Relaxed structures from a DFT study of these cases:
- an O vacancy with added NH near the interface of monoclinic HfO2(001) on amorphous SiO2
- an O vacancy near the interface of monoclinic HfO2(001) on amorphous SiO2

They can include metastable forms and reference structures, such as a clean host or a free molecule. Learned potentials proposed many of the starting structures, and made any amorphous part.

A periodic cell (HHf50NO177Si39, charge +3, net moment 1 μB), relaxed in r2SCAN:
268
Lattice="11.4649 0 0 0.1224 11.5557 0 0 0 26.6217" pbc="T T T"
O 0.539 4.074 0.04
O 10.494 1.804 0.112
O 1.246 6.721 0.128
O 2.945 8.632 0.118
O 7.956 8.789 0.095
O 3.456 11.319 0.082
O 6.181 4.145 0.308
O 2.796 2.286 0.541
O 9.666 5.277 0.511
O 0.632 9.274 0.51
O 7.469 0.221 0.625
O 5.385 6.995 0.746
Hf 5.697 11.379 0.675
Hf 10.011 8.991 0.972
Hf 3.506 6.803 1.139
Hf 0.789 2.206 1.212
Hf 7.791 4.456 1.237
Hf 9.138 0.753 1.404
Hf 4.756 3.171 1.395
Hf 0.115 5.529 1.59
Hf 6.817 7.949 1.638
Hf 2.435 10.11 1.559
O 1.202 0.29 1.776
O 8.329 2.654 1.822
O 3.648 4.877 1.774
O 5.877 9.699 1.893
O 10.689 7.328 2.002
O 5.494 1.429 2.38
O 7.76 6.147 2.439
O 10.155 10.658 2.413
O 0.926 3.764 2.538
O 3.31 8.345 2.599
O 10.837 1.727 2.742
O 8.625 8.637 2.705
O 6.323 3.998 2.826
O 1.733 6.277 2.763
O 3.887 10.948 2.785
O 10.334 5.086 3.207
O 8.162 0.529 3.292
O 3.569 2.84 3.253
O 1.276 9.723 3.289
O 5.897 7.552 3.475
Hf 7.165 2.265 3.683
Hf 2.639 4.591 3.695
Hf 9.505 6.957 3.697
Hf 0.349 11.538 3.659
Hf 4.88 9.338 3.756
Hf 3.998 1.038 4.034
Hf 1.778 7.922 4.148
Hf 8.694 10.276 4.095
Hf 10.874 3.32 4.154
Hf 6.339 5.664 4.158
O 1.957 0.774 4.408
O 8.876 3.007 4.524
O 4.336 5.387 4.468
O 6.683 10.008 4.471
O 11.241 7.533 4.573
O 5.888 1.295 5.05
O 1.322 3.61 5.098
O 8.239 5.914 5.1
O 10.573 10.524 5.063
O 3.667 8.235 5.168
O 11.163 1.45 5.334
O 6.619 3.769 5.388
O 2.071 6.057 5.399
O 8.964 8.37 5.365
O 4.396 10.704 5.363
O 3.617 2.018 5.923
O 10.513 4.387 5.949
O 8.306 11.294 5.934
O 5.975 6.579 6.049
O 1.388 8.935 5.962
Hf 1.613 1.722 6.273
Hf 8.497 4.048 6.34
Hf 10.861 8.613 6.343
Hf 6.308 10.957 6.3
Hf 3.949 6.349 6.356
Hf 9.924 0.41 6.713
Hf 5.346 2.733 6.709
Hf 3.143 9.638 6.749
Hf 0.782 5.054 6.768
Hf 7.712 7.341 6.772
O 2.14 11.412 7.035
O 4.373 4.516 7.123
O 6.731 9.116 7.11
O 9.028 2.253 7.178
O 11.34 6.85 7.253
O 6.248 1.04 7.675
O 1.663 3.353 7.703
O 10.905 10.268 7.666
O 8.586 5.657 7.759
O 4.022 7.936 7.778
O 0.122 1.289 7.935
O 4.802 10.513 7.946
O 7.035 3.621 7.994
O 2.453 5.912 8.033
O 9.366 8.195 8.027
O 8.854 0.082 8.537
O 4.316 2.428 8.551
O 11.155 4.702 8.634
O 2.053 9.291 8.588
O 6.683 7.04 8.693
Hf 7.934 1.871 8.913
Hf 3.345 4.187 8.94
Hf 5.693 8.807 8.944
Hf 1.111 11.107 8.856
Hf 10.24 6.516 9.056
Hf 4.735 0.592 9.285
Hf 0.172 2.886 9.345
Hf 9.39 9.823 9.35
Hf 7.115 5.205 9.411
Hf 2.509 7.499 9.424
O 2.735 0.26 9.639
O 7.41 9.569 9.731
O 5.093 4.909 9.85
O 9.67 2.312 9.998
O 0.511 7.138 9.975
O 6.62 0.849 10.274
O 2.047 3.142 10.273
O 11.28 10.128 10.252
O 8.983 5.381 10.375
O 4.407 7.743 10.417
O 0.508 1.011 10.473
O 7.359 3.311 10.529
O 5.173 10.229 10.534
O 2.8 5.592 10.626
O 9.655 7.974 10.726
O 4.343 1.592 11.093
O 2.106 8.786 11.177
O 9.008 10.939 11.173
O 11.282 3.809 11.285
Hf 2.349 1.172 11.509
O 6.723 6.117 11.52
Hf 9.222 3.682 11.607
Hf 4.726 5.916 11.623
Hf 7.08 10.509 11.611
Hf 10.573 0.272 11.715
Hf 11.495 8.382 11.656
Hf 6.149 2.231 11.795
Hf 1.616 4.504 11.957
Hf 3.972 9.443 11.951
O 2.991 11.051 12.269
Hf 8.358 7.067 12.404
O 7.469 8.79 12.39
O 4.987 3.877 12.483
O 1.538 7.257 12.584
O 2.545 2.865 12.847
O 11.127 10.111 12.784
O 7.228 0.72 12.887
O 9.645 1.749 12.859
O 0.729 0.672 13.054
O 7.619 3.14 13.054
O 9.445 5.04 13.056
O 4.114 7.702 13.07
O 5.439 10.54 13.114
O 3.223 5.437 13.192
O 10.461 7.266 13.175
O 0.599 5.156 13.511
O 4.8 1.629 13.614
Si 4 3.107 13.556
Si 2.777 6.933 13.627
Si 8.231 1.769 13.693
Si 10.633 5.763 13.909
Si 0.569 10.93 14.013
O 1.66 9.716 14.23
Si 4.995 0.087 14.265
O 8.01 6.895 14.353
O 3.858 3.581 15.044
N 10.621 11 14.992
O 3.776 11.185 15.002
O 2.339 7.347 15.123
O 8.128 1.732 15.303
O 6.081 0.236 15.426
O 10.516 5.471 15.492
Si 1.606 8.737 15.548
O 1.347 0.325 15.695
O 8.915 8.979 15.678
Si 8.122 7.554 15.814
O 11.517 8.568 15.908
Si 10.306 9.673 16.053
H 0.74 0.778 16.295
Si 6.828 1.396 16.271
Si 2.839 11.109 16.294
O 6.665 7.806 16.425
O 5.91 2.73 16.456
Si 4.537 3.605 16.509
O 2.428 9.586 16.666
O 4.73 5.168 16.828
O 8.876 6.682 16.97
Si 10.221 5.801 17.063
O 3.342 0.329 17.534
O 3.424 2.969 17.486
O 10.341 10.292 17.524
O 4.465 7.738 17.643
O 7.175 0.78 17.715
O 11.47 6.641 17.653
Si 5.982 8.325 17.785
O 6.246 9.913 17.832
Si 4.095 6.178 17.937
O 2.507 5.997 18.028
O 10.058 4.561 18.131
Si 3.015 1.692 18.371
O 1.423 1.654 18.646
Si 6.993 11.06 18.704
Si 1.133 6.379 18.777
Si 10.047 10.545 19.093
O 6.537 7.729 19.199
O 4.809 5.736 19.317
O 8.439 10.617 19.308
O 10.688 0.355 19.476
Si 10.684 4.349 19.65
O 1.349 7.716 19.635
O 3.929 1.713 19.674
O 0.618 5.168 19.713
Si 0.341 1.449 19.861
O 5.932 11.386 19.875
O 10.994 2.819 20.013
O 10.726 9.351 19.951
Si 6.028 6.471 20.079
O 7.266 5.474 20.299
O 1.791 10.14 20.445
Si 0.725 8.908 20.501
Si 4.791 0.785 20.681
O 9.709 4.876 20.828
O 1.181 1.018 21.192
O 5.775 1.742 21.513
Si 8.261 5.027 21.491
O 5.412 6.856 21.542
Si 2.18 11.246 21.578
O 3.784 11.544 21.557
O 5.138 4.219 22.031
O 7.69 3.614 22.101
O 0.576 8.458 22.054
Si 6.197 3.029 22.362
Si 5.008 5.725 22.621
O 8.27 6.187 22.653
O 1.686 10.634 23.019
O 3.535 5.887 23.234
Si 0.763 9.328 23.395
O 6.05 2.522 23.908
O 6.001 5.818 23.895
Si 7.4 6.592 23.97
O 10.786 9.731 23.986
O 7.114 8.153 24.238
O 10.158 0.635 24.326
O 1.688 4.544 24.32
O 11.155 2.953 24.42
O 8.288 10.393 24.511
O 3.534 1.484 24.599
Si 3.15 5.103 24.585
O 1.429 8.425 24.568
O 10.739 5.501 24.736
Si 9.822 10.712 24.806
Si 4.829 2.452 24.929
Si 0.295 4.306 25.045
O 4.156 3.93 25.054
Si 11.082 1.573 25.207
O 8.168 6.026 25.291
Si 7.279 9.384 25.283
O 1.137 1.091 25.687
O 5.949 10.162 25.731
O 3.175 6.167 25.825
Si 9.704 6.197 25.758
Si 2.775 1.102 25.982
O 10.195 7.69 26.021
Si 1.465 8.257 26.153
O 5.239 1.814 26.384
O 9.994 10.723 26.432

A periodic cell (HHf50NO177Si39, charge +4), relaxed in r2SCAN:
268
Lattice="11.4649 0 0 0.1224 11.5557 0 0 0 26.6217" pbc="T T T"
O 10.505 1.811 0.119
O 0.54 4.059 0.052
O 2.889 8.613 0.093
O 7.955 8.805 0.109
O 3.46 11.3 0.085
O 1.162 6.723 0.174
O 6.186 4.121 0.295
O 2.805 2.27 0.521
O 9.665 5.282 0.521
O 0.6 9.301 0.489
O 7.465 0.238 0.636
Hf 5.683 11.374 0.687
O 5.44 6.978 0.779
Hf 3.527 6.763 1.006
Hf 10.012 8.989 0.976
Hf 0.804 2.211 1.214
Hf 7.797 4.463 1.232
Hf 9.155 0.755 1.408
Hf 4.747 3.161 1.376
Hf 2.424 10.082 1.537
Hf 0.143 5.553 1.567
Hf 6.842 7.954 1.66
O 1.213 0.291 1.79
O 8.335 2.658 1.825
O 3.644 4.863 1.765
O 5.889 9.7 1.901
O 10.668 7.335 2.013
O 5.506 1.428 2.377
O 10.163 10.662 2.432
O 0.938 3.757 2.543
O 7.774 6.141 2.454
O 3.319 8.347 2.575
O 8.634 8.646 2.728
O 10.843 1.721 2.753
O 6.329 3.999 2.822
O 1.73 6.265 2.781
O 3.891 10.949 2.766
O 3.564 2.819 3.235
O 10.34 5.081 3.219
O 8.165 0.525 3.295
O 1.265 9.708 3.27
O 5.92 7.557 3.498
Hf 7.171 2.263 3.675
Hf 2.652 4.589 3.673
Hf 9.525 6.945 3.697
Hf 4.875 9.329 3.735
Hf 0.363 11.529 3.656
Hf 4.006 1.026 4.019
Hf 10.891 3.325 4.14
Hf 6.353 5.663 4.149
Hf 1.797 7.914 4.114
Hf 8.711 10.279 4.104
O 1.972 0.742 4.432
O 8.891 2.974 4.547
O 4.353 5.367 4.475
O 6.7 10.007 4.477
O 11.258 7.526 4.583
O 5.897 1.287 5.053
O 1.336 3.599 5.103
O 8.249 5.9 5.112
O 10.594 10.513 5.107
O 3.675 8.22 5.162
O 11.178 1.436 5.361
O 6.637 3.757 5.388
O 2.086 6.049 5.397
O 8.984 8.368 5.379
O 4.404 10.696 5.351
O 3.63 2.024 5.913
O 10.527 4.39 5.94
O 1.399 8.963 5.925
O 8.33 11.316 5.953
O 5.988 6.582 6.051
Hf 1.631 1.706 6.269
Hf 8.524 4.029 6.326
Hf 3.965 6.343 6.335
Hf 10.891 8.61 6.333
Hf 6.327 10.952 6.276
Hf 9.96 0.389 6.745
Hf 5.356 2.731 6.693
Hf 0.806 5.039 6.742
Hf 3.146 9.633 6.727
Hf 7.727 7.34 6.751
O 4.409 4.517 7.133
O 6.767 9.12 7.116
O 2.175 11.419 7.09
O 11.358 6.835 7.244
O 9.108 2.261 7.263
O 6.297 1.046 7.688
O 1.679 3.344 7.714
O 8.609 5.654 7.749
O 4.051 7.945 7.778
O 10.941 10.241 7.763
O 4.835 10.516 7.931
O 0.149 1.26 7.971
O 7.063 3.607 7.99
O 2.482 5.909 8.023
O 9.383 8.191 8.041
O 4.317 2.407 8.536
O 2.026 9.253 8.514
O 8.88 0.049 8.577
O 11.131 4.659 8.599
O 6.709 7.033 8.687
Hf 7.936 1.832 8.905
Hf 3.376 4.196 8.935
Hf 5.738 8.811 8.93
Hf 1.148 11.065 8.894
Hf 10.228 6.479 8.99
Hf 4.776 0.579 9.257
Hf 0.234 2.881 9.324
Hf 7.136 5.196 9.378
Hf 2.607 7.516 9.394
Hf 9.433 9.786 9.412
O 2.791 0.184 9.682
O 7.449 9.547 9.77
O 5.148 4.874 9.86
O 0.561 7.062 9.927
O 9.69 2.091 10.235
O 6.628 0.835 10.283
O 2.049 3.178 10.271
O 8.994 5.362 10.344
O 4.47 7.735 10.395
O 0.569 1.02 10.475
O 7.42 3.293 10.517
O 11.289 10.138 10.514
O 5.184 10.232 10.526
O 2.875 5.59 10.6
O 9.723 7.919 10.717
O 4.363 1.625 11.051
O 2.144 8.855 11.07
O 11.256 3.864 11.223
O 9.013 10.949 11.201
Hf 2.413 1.206 11.453
O 6.762 6.145 11.536
Hf 0.2 8.189 11.512
Hf 10.397 0.566 11.594
Hf 9.218 3.749 11.627
Hf 4.758 5.916 11.599
Hf 7.066 10.512 11.627
Hf 6.154 2.262 11.773
Hf 3.867 9.486 11.878
Hf 1.566 4.594 11.973
Hf 8.399 7.091 12.41
O 7.554 8.831 12.432
O 2.971 11.141 12.411
O 4.994 3.881 12.457
O 1.498 6.866 12.461
O 2.519 2.884 12.817
O 7.242 0.785 12.88
O 0.559 0.611 12.998
O 9.645 1.919 12.978
O 3.982 7.766 13.024
O 7.553 3.219 13.083
O 9.409 5.114 13.063
O 5.446 10.566 13.087
O 3.304 5.388 13.237
O 10.559 7.272 13.194
Si 3.969 3.161 13.524
Si 2.713 6.868 13.528
O 4.762 1.651 13.581
O 0.494 4.864 13.602
Si 8.18 1.867 13.72
O 9.807 10.893 13.697
Si 10.659 5.739 13.929
O 1.431 9.709 14.112
Si 4.979 0.119 14.206
Si 0.817 11.203 14.22
O 8.049 6.946 14.374
N 10.589 10.789 14.696
O 3.822 3.53 15.046
O 2.173 7.33 14.996
O 3.753 11.154 14.966
O 8.106 1.726 15.328
O 6.013 0.268 15.418
O 10.495 5.546 15.524
Si 1.495 8.699 15.457
O 1.341 0.285 15.687
Si 8.074 7.554 15.845
O 8.772 9.06 15.777
O 11.422 8.649 15.917
Si 10.181 9.671 16.104
H 0.832 0.866 16.285
Si 6.785 1.401 16.279
Si 2.954 11.01 16.316
O 6.601 7.733 16.433
O 5.895 2.744 16.471
Si 4.504 3.59 16.502
O 2.378 9.533 16.541
O 4.678 5.153 16.81
O 8.895 6.772 17.016
Si 10.23 5.865 17.095
O 10.345 10.547 17.416
O 3.399 2.905 17.465
O 3.34 0.262 17.554
O 7.131 0.757 17.707
O 11.496 6.709 17.658
O 4.427 7.729 17.67
Si 5.955 8.291 17.799
O 6.224 9.882 17.802
O 2.501 5.974 18.045
Si 4.088 6.155 17.951
O 10.07 4.628 18.157
Si 3.017 1.656 18.39
O 1.418 1.568 18.622
Si 6.969 11.026 18.687
Si 1.15 6.419 18.797
Si 10.052 10.609 19.05
O 6.539 7.71 19.197
O 8.444 10.587 19.235
O 4.848 5.694 19.294
O 10.654 0.398 19.53
O 1.412 7.761 19.631
O 3.945 1.673 19.67
Si 10.699 4.392 19.675
O 0.613 5.238 19.746
O 10.78 9.36 19.765
Si 0.353 1.462 19.883
O 5.92 11.327 19.869
O 11.06 2.859 19.975
Si 6.055 6.436 20.079
O 7.307 5.457 20.294
O 1.79 10.191 20.431
Si 0.737 8.95 20.467
Si 4.815 0.757 20.695
O 9.732 4.868 20.867
O 1.204 1.045 21.204
O 5.833 1.718 21.465
Si 8.274 5.016 21.518
O 5.427 6.825 21.524
Si 2.19 11.26 21.603
O 3.797 11.546 21.578
O 5.189 4.185 21.996
O 0.501 8.527 22.011
O 7.726 3.589 22.111
Si 6.232 2.995 22.354
Si 5.015 5.686 22.598
O 8.266 6.181 22.667
O 1.689 10.622 23.023
O 3.53 5.82 23.157
Si 0.734 9.33 23.4
O 6.063 2.446 23.879
O 5.996 5.795 23.882
Si 7.388 6.576 23.986
O 10.771 9.772 23.989
O 10.132 0.668 24.341
O 7.106 8.139 24.257
O 11.203 2.963 24.42
O 1.72 4.593 24.365
O 8.274 10.392 24.51
O 3.548 1.413 24.589
Si 3.212 5.121 24.584
O 1.36 8.39 24.561
O 10.738 5.496 24.748
Si 9.8 10.742 24.814
Si 4.833 2.403 24.898
O 4.167 3.867 24.981
Si 0.327 4.325 25.058
Si 11.089 1.589 25.21
O 8.159 6.003 25.303
Si 7.277 9.378 25.292
O 1.135 1.066 25.682
O 5.951 10.166 25.741
O 3.393 6.163 25.765
Si 9.699 6.193 25.762
Si 2.771 1.074 25.972
O 10.152 7.704 26.011
Si 1.395 8.207 26.159
O 5.248 1.798 26.372
O 9.96 10.748 26.446

A periodic cell (HHf50NO177Si39, charge +3, net moment 1 μB), relaxed in r2SCAN:
268
Lattice="11.4649 0 0 0.1224 11.5557 0 0 0 26.6217" pbc="T T T"
O 0.548 4.101 0.047
O 10.491 1.834 0.133
O 1.21 6.755 0.095
O 2.93 8.649 0.089
O 7.956 8.818 0.12
O 3.45 11.34 0.089
O 6.172 4.164 0.329
O 2.789 2.308 0.546
O 9.663 5.291 0.532
O 0.625 9.299 0.474
O 7.461 0.253 0.634
O 5.385 7.029 0.742
Hf 5.691 11.403 0.688
Hf 10.011 9.01 0.981
Hf 3.508 6.825 1.124
Hf 0.787 2.225 1.227
Hf 7.784 4.473 1.257
Hf 9.13 0.773 1.42
Hf 4.745 3.186 1.406
Hf 2.422 10.12 1.548
Hf 0.109 5.549 1.598
Hf 6.813 7.969 1.657
O 1.202 0.311 1.796
O 8.326 2.672 1.848
O 3.654 4.904 1.791
O 5.877 9.722 1.911
O 10.688 7.351 2.02
O 5.483 1.446 2.392
O 10.146 10.674 2.43
O 7.751 6.163 2.456
O 0.915 3.782 2.55
O 3.299 8.367 2.586
O 8.621 8.649 2.729
O 10.835 1.738 2.762
O 6.317 4.009 2.85
O 1.726 6.293 2.762
O 3.87 10.959 2.796
O 10.324 5.098 3.218
O 8.146 0.537 3.302
O 3.537 2.841 3.253
O 1.245 9.723 3.263
O 5.873 7.557 3.481
Hf 7.154 2.275 3.706
Hf 2.63 4.605 3.702
Hf 9.499 6.966 3.716
Hf 0.341 11.545 3.672
Hf 4.867 9.352 3.765
Hf 3.985 1.048 4.048
Hf 1.764 7.941 4.142
Hf 8.684 10.29 4.115
Hf 10.866 3.332 4.172
Hf 6.326 5.676 4.177
O 1.95 0.745 4.453
O 4.326 5.377 4.497
O 6.677 10.004 4.492
O 8.869 3.002 4.558
O 11.235 7.528 4.601
O 5.872 1.301 5.066
O 1.313 3.618 5.114
O 8.227 5.92 5.118
O 10.565 10.533 5.095
O 3.646 8.239 5.168
O 11.154 1.457 5.352
O 6.609 3.768 5.417
O 2.058 6.069 5.407
O 8.964 8.377 5.396
O 4.392 10.71 5.378
O 3.603 2.045 5.927
O 1.367 8.999 5.924
O 8.295 11.318 5.944
O 10.502 4.406 5.962
O 5.96 6.592 6.062
Hf 1.601 1.724 6.295
Hf 6.301 10.951 6.32
Hf 8.49 4.045 6.365
Hf 3.933 6.351 6.374
Hf 10.86 8.62 6.364
Hf 9.921 0.406 6.744
Hf 5.329 2.73 6.736
Hf 0.774 5.069 6.783
Hf 7.7 7.343 6.793
Hf 3.124 9.639 6.757
O 6.727 9.117 7.134
O 2.197 11.455 7.133
O 9.052 2.263 7.241
O 4.37 4.519 7.16
O 11.348 6.871 7.289
O 6.238 1.04 7.696
O 1.641 3.362 7.729
O 10.904 10.257 7.733
O 8.58 5.655 7.778
O 4.008 7.953 7.781
O 0.117 1.275 7.936
O 7.03 3.604 8.018
O 2.443 5.929 8.044
O 4.795 10.506 7.97
O 9.351 8.188 8.068
O 8.827 0.051 8.541
O 1.98 9.255 8.516
O 4.257 2.388 8.58
O 11.13 4.71 8.637
O 6.661 7.021 8.699
Hf 7.917 1.839 8.936
Hf 1.106 11.074 8.893
Hf 3.326 4.201 8.961
Hf 5.667 8.789 8.969
Hf 10.232 6.522 9.081
Hf 4.712 0.561 9.314
Hf 0.157 2.889 9.348
Hf 7.11 5.196 9.423
Hf 9.377 9.806 9.415
Hf 2.508 7.537 9.464
O 2.745 0.081 9.827
O 7.388 9.527 9.764
O 5.107 4.864 9.861
O 0.508 7.152 10.031
O 9.67 2.19 10.115
O 6.573 0.826 10.277
O 2.025 3.124 10.304
O 0.511 1.026 10.403
O 8.98 5.369 10.383
O 4.395 7.708 10.402
O 11.251 10.158 10.416
O 7.37 3.278 10.545
O 2.813 5.569 10.598
O 5.115 10.184 10.571
O 9.695 7.968 10.784
O 4.316 1.527 11.146
O 2.1 8.948 11.125
O 8.938 10.982 11.136
O 11.254 3.855 11.251
Hf 2.301 1.273 11.471
O 6.731 6.12 11.528
Hf 10.48 0.367 11.645
Hf 9.21 3.698 11.626
Hf 4.725 5.905 11.597
Hf 7.039 10.475 11.63
Hf 0.131 8.307 11.716
Hf 6.137 2.211 11.812
Hf 1.554 4.601 12.029
Hf 3.804 9.521 11.98
Hf 8.382 7.066 12.431
O 7.505 8.794 12.433
O 4.989 3.817 12.466
O 1.487 6.908 12.501
O 2.839 11.19 12.745
O 0.668 0.724 12.854
O 7.235 0.738 12.897
O 9.648 1.775 12.931
O 2.528 2.9 12.855
O 4.011 7.766 12.992
O 5.435 10.599 13.049
O 7.582 3.158 13.077
O 9.392 5.038 13.086
O 10.581 10.287 13.08
O 3.312 5.412 13.186
O 10.511 7.196 13.206
Si 2.735 6.883 13.541
Si 3.989 3.097 13.566
O 0.492 4.867 13.643
O 4.723 1.584 13.699
Si 8.212 1.805 13.707
Si 1.444 11.145 13.848
O 1.644 9.457 13.93
Si 10.619 5.684 13.964
Si 5.06 0.042 14.303
O 8.04 6.923 14.385
N 10.984 10.766 14.413
H 10.442 0.138 14.519
O 3.917 3.655 15.028
O 2.315 7.245 15.06
O 4.107 10.77 15.164
O 1.718 0.267 15.275
O 8.242 1.728 15.319
O 6.198 0.295 15.395
Si 1.577 8.643 15.391
O 8.919 9.133 15.484
O 10.435 5.482 15.55
O 11.475 8.486 15.708
Si 8.173 7.685 15.788
Si 10.387 9.678 15.78
Si 2.913 11.016 16.209
Si 6.903 1.451 16.267
O 6.025 2.809 16.375
O 6.728 7.918 16.428
Si 4.628 3.644 16.472
O 2.283 9.546 16.527
O 4.819 5.197 16.833
O 9.013 6.963 16.99
Si 10.25 5.926 17.101
O 10.466 10.499 17.154
O 3.557 2.934 17.43
O 3.253 0.278 17.484
O 0.121 6.675 17.625
O 4.508 7.763 17.628
O 7.182 0.86 17.731
Si 6.009 8.391 17.786
O 6.227 9.988 17.836
Si 4.168 6.196 17.938
O 2.587 5.966 18.046
O 10.005 4.727 18.197
Si 3.081 1.677 18.303
O 1.526 1.819 18.661
Si 7.077 11.089 18.672
Si 1.214 6.374 18.779
Si 10.196 10.607 18.78
O 8.589 10.601 19.046
O 6.566 7.804 19.206
O 10.8 0.398 19.267
O 4.891 5.776 19.318
O 4.077 1.62 19.548
O 10.896 9.375 19.572
Si 10.688 4.399 19.669
O 0.644 5.182 19.707
O 1.46 7.691 19.664
Si 0.39 1.51 19.778
O 10.973 2.842 19.952
O 6.133 11.382 19.954
Si 6.083 6.537 20.093
O 7.339 5.565 20.326
Si 0.784 8.955 20.38
O 1.874 10.161 20.377
Si 4.887 0.77 20.65
O 9.759 4.892 20.9
O 1.185 1.023 21.126
O 3.708 0.015 21.508
O 5.789 1.789 21.5
Si 8.297 5.07 21.531
Si 2.222 11.276 21.516
O 5.438 6.901 21.551
O 0.469 8.599 21.942
O 5.142 4.26 22.018
O 7.691 3.661 22.116
Si 6.197 3.069 22.359
Si 5.015 5.763 22.617
O 8.298 6.216 22.706
O 1.715 10.66 22.957
O 3.541 5.923 23.232
Si 0.747 9.385 23.329
O 6.034 2.553 23.902
O 6.001 5.835 23.899
Si 7.397 6.609 24.003
O 10.797 9.799 23.978
O 1.675 4.589 24.307
O 7.106 8.169 24.271
O 10.127 0.681 24.352
O 11.164 2.976 24.433
O 1.405 8.458 24.506
O 8.286 10.406 24.524
O 3.523 1.505 24.604
Si 3.143 5.134 24.579
O 10.716 5.513 24.75
Si 9.817 10.746 24.817
Si 4.817 2.477 24.928
O 4.141 3.955 25.05
Si 0.296 4.335 25.052
Si 11.074 1.602 25.225
O 8.145 6.038 25.335
Si 7.277 9.406 25.305
O 1.126 1.105 25.7
O 5.946 10.184 25.749
O 3.153 6.182 25.829
Si 9.69 6.209 25.777
Si 2.767 1.123 25.987
O 10.176 7.707 26.031
Si 1.454 8.286 26.1
O 5.229 1.839 26.386
O 9.987 10.748 26.445
